Simulation summary

| compound | symmetry | functional | remark | result |
|---|---|---|---|---|
| InFe$_{4}$Ti$_{5}$ | P4/mmm | r²SCAN | - | average Bader volume of Ti 10.8 Å^3; average Bader volume of Fe 17.2 Å^3; average Bader volume of In 24.3 Å^3 |
| IrHoF$_{7}$ | P2$_{1}$ | HSE | 4f levels left out | calculated band gap E$_{g}$ 2.19 eV |
| Ta$_{3}$YO$_{9}$ | P1 | r²SCAN | - | shear modulus 77.1 GPa; modulus of elasticity 200 GPa; Poisson's ratio ν 0.30; crystal density 7.30 g/cm³; bulk modulus (K) 163 GPa; universal anisotropy index (5G_V/G$_{R}$ + K$_{V}$/K$_{R}$ − 6) 0.93 |
| AlPdZr$_{4}$ | I422 | r²SCAN | - | average QTAIM charge of Zr 0.70 e; average QTAIM charge of Pd -2.14 e; average QTAIM charge of Al -0.67 e |
| Ir$_{5}$CoHf$_{6}$ | P2/m | r²SCAN | - | average Bader volume of Hf 12.6 Å^3; average Bader volume of Co 15.8 Å^3; average Bader volume of Ir 23.0 Å^3 |
| Ir$_{2}$Y$_{5}$ | C2/c | r²SCAN | - | density of states at the Fermi level with spin-orbit coupling 0.85 per eV per atom; cohesive energy E$_{c}$ including the spin-orbit interaction 5.42 eV/atom |
| Au$_{8}$Ge$_{3}$Bi$_{3}$ | C2/m | r²SCAN | - | density of states at the Fermi level with spin-orbit coupling 0.41 per eV per atom |
| Au$_{2}$PdSr$_{3}$ | Cmmm | r²SCAN | - | Fermi-level DOS projected onto Sr 4d orbitals (per eV per Sr atom) 0.70; Fermi-level DOS projected onto Pd 4d orbitals (per eV per Pd atom) 0.087; Fermi-level DOS projected onto Au 5d orbitals (per eV per Au atom) 0.038 |
| C12H14N4O2 | P21/c | r²SCAN | - | r²SCAN bandgap excluding SOC 3.32 eV |
| BaBS3 | P1 | r2SCAN+rVV10 | - | average QTAIM charge of Ba 1.52 e; average QTAIM charge of B 1.74 e; average QTAIM charge of S -1.09 e |
| GaCr(BO3)2 | R-3 | r2SCAN+U shifted to the HSE06 gap | - | index of refraction at 589 nm for light polarized perpendicular to the c-axis 1.93; index of refraction along c at a wavelength of 589 nm 1.85 |
| ZrTi2Al3 | Cmmm | r²SCAN | - | nearest-neighbour spacing d(Ti–Ti) 2.76 angstrom; nearest-neighbour spacing d(Al–Al) 2.83 angstrom; minimum zirconium–aluminum bond distance d$_{min}$ 2.91 angstrom |